DFT results

Task: estimate the PBE result for SnGa2O4 (Ama2).
Answer: ΔHf -1.58 eV atom⁻¹

Task: estimate the PBEsol result for Hf2Ti2VN5 (I4/mmm).
Answer: ΔHf -1.76 eV atom⁻¹

Q: What does PET-OMat-S+D3(BJ) (machine-learned potential) give for AgCu5Cl6 (P3m1)?
A: The ΔHf is -0.51 eV atom⁻¹.

Q: What does LDA give for Cd2BeSSe2 (I-4m2) (remark: doubtful: it includes the strain energy of another functional's geometry)?
A: The ΔHf is -0.61 eV atom⁻¹.

Q: What does PET-OMat-S (machine-learned potential) give for AgCrTiS4 (P2/m)?
A: The ΔHf is -0.83 eV atom⁻¹.

Task: estimate the AM05 result for W2Ge (Ibam).
Answer: ΔHf 0.27 eV atom⁻¹

Q: What does SCAN give for Al3P2N (Cmc21) (remark: doubtful: it includes the strain energy of another functional's geometry)?
A: The ΔHf is -0.95 eV atom⁻¹.

Q: What does PBE+U give for Cs2Ni2O3 (P2_1/c)?
A: The ΔHf is -1.05 eV atom⁻¹.